{"formula": "MgZn2S3", "sg": "I-4m2", "case": "neutral magnesium-site vacancy, 30-atom host supercell, chemical potentials taken from the elemental phases", "xc": "MACE-MPA-0 (machine-learned potential)", "E_f [eV]": 5.0}